Simulation summary

According to DFT (r2SCAN), the point defect Se_Cr⁰ in orthorhombic AsCrSe (Pca2_1) (24-atom host supercell) (remark: doubtful: the moment doesn't fit the electron count, so bands are partly filled on this k-mesh) has a M_tot per cell of 20.46 μB and a largest local magnetic moment (spin contribution) of 3.112 μB.

According to hybrid DFT (HSE06), the (100) surface of K3F2Br (Immm) (12.8 Å film) has an electron affinity χ of 1.03 eV.